{"compound": "Ga replacing Si near the interface of SiO2 on the polar Al0.25Ga0.75N surfaces", "system": "amorphous SiO2 on Al0.25Ga0.75N(000-1) (N face), interface no. 2, 5.8 Å from the interface into the SiO2, site with 4 O nearest neighbours", "method": "DFT-r2SCAN", "remark": "one site in one model; includes a wider rearrangement of the stack; involves a charge at which the stack's own anions bond to each other; the same calculation in HSE06 missed its lab check", "E_t − E_v (+1/-1), Al0.25Ga0.75N [eV]": 0.12}
{"compound": "an Al vacancy near the interface of Al2O3 on Al0.25Ga0.75N(0001)", "system": "6.0 Å into the Al0.25Ga0.75N from interface 1, the Ga face, (0001), of Al0.25Ga0.75N against Al2O3, at a site bonded to 4 N", "method": "DFT-r2SCAN", "remark": "one site in one model; a metastable level in HSE06; the defect moves or rebonds away from this site; the same calculation in HSE06 missed its lab check", "E_t − E_v (+3/+2), Al0.25Ga0.75N [eV]": 0.53}
{"compound": "V_Ga near the interface of Si3N4 on the polar faces of Al0.25Ga0.75N", "system": "in Al0.25Ga0.75N, 3.9 Å from interface 2 (Al0.25Ga0.75N (000-1), N face, against Si3N4), 4 N neighbours", "method": "TASK", "remark": "one site in one model; a metastable level in HSE06; the defect moves or rebonds away from this site; the same calculation in HSE06 missed its lab check", "E_t − E_v (+3/+2), Al0.25Ga0.75N [eV]": 0.69}